Simulation summary

Task: estimate the PET-MAD-S 1.6+D3(BJ) (machine-learned potential) result for Rb2SnCl4Br2 (I4/mmm) (remark: without LO-TO splitting).
Answer: top zone-centre optical mode 297 1/cm

Q: What does r2SCAN give for Zr4N3 (Cmmm)?
A: The density of states within about 0.2 eV of the Fermi energy is 0.374 states/eV per atom.